Simulation summary

## CoHf on an a-SiO$_2$ substrate
r2SCAN with HSE06 band edges results
remark: a learned potential made the glass; doubtful
hole barrier: 5.542 eV

## Ru3Nb on amorphous SiO2
r2SCAN with HSE06 band edges results
remark: a learned potential made the glass; doubtful
hole barrier: 5.023 eV

## Ir$_2$P(110) contact to Bi$_2$Sn$_2$O$_7$(110)
r2SCAN+rVV10 with HSE06 band edges results
remark: this method failed a lab check: a barrier's change between two metals on one substrate
hole barrier: 2.31 eV

## a-Ta$_{0.7}$Y$_{0.3}$O$_{2.2}$/GaN stack
r2SCAN with hybrid band edges results
remark: a learned potential made the glass
hole barrier: 1.24 eV

## Co$_3$Ti on an a-HfO$_2$ substrate
r2SCAN with HSE06 band edges results
remark: a learned potential made the glass; doubtful
hole barrier: 3.796 eV

## largely disordered Sr on an a-HfO$_2$ substrate, with 7 O/nm² at the interface
r2SCAN with HSE06 band edges results
remark: a learned potential made the glass; doubtful
hole barrier: 4.583 eV

## AlB2-type YSi$_2$(10$\bar{1}$0) contact to Bi$_4$Si$_3$O$_{12}$(110)
r2SCAN+rVV10 with HSE06 band edges results
remark: this method failed a lab check: a barrier's change between two metals on one substrate
hole barrier: 2.88 eV

## amorphous Zn0.9Zr0.1O1.1 on GaN
r2SCAN with hybrid band edges results
remark: a learned potential made the glass
hole barrier: 0.628 eV

## largely disordered TiZr on amorphous HfO2 with 4.5 O/nm² between them
r2SCAN with HSE06 band edges results
remark: a learned potential made the glass; doubtful
hole barrier: 4.523 eV

## Cr3Y on amorphous SiO2
r2SCAN with HSE06 band edges results
remark: a learned potential made the glass; doubtful
hole barrier: 5.938 eV

## a-Y$_{0.6}$In$_{0.4}$O$_{1.5}$/4H-SiC stack
r2SCAN with hybrid band edges results
remark: a learned potential made the glass
hole barrier: 2.202 eV

## a-Ga$_{0.8}$Al$_{0.2}$O$_{1.5}$/GaN stack
r2SCAN with hybrid band edges results
remark: a learned potential made the glass
hole barrier: 1.264 eV

## crystalline AuRu on an a-HfSiO$_4$ substrate, with 7 O/nm² at the interface
r2SCAN with HSE06 band edges results
remark: a learned potential made the glass; doubtful
hole barrier: 2.541 eV

## crystalline NbTaN$_2$ on an a-Al$_2$O$_3$ substrate, with 4.5 O/nm² at the interface
r2SCAN with HSE06 band edges results
remark: a learned potential made the glass; doubtful
hole barrier: 3.404 eV

## crystalline NbV on an a-Al$_2$O$_3$ substrate, with 4.5 O/nm² at the interface
r2SCAN with HSE06 band edges results
remark: a learned potential made the glass; doubtful
hole barrier: 4.002 eV

## a-Nd$_{0.5}$Zr$_{0.5}$O$_{1.5}$N$_{0.17}$/GaN stack
r2SCAN with hybrid band edges results
remark: a learned potential made the glass; 4f levels left out
hole barrier: 0.153 eV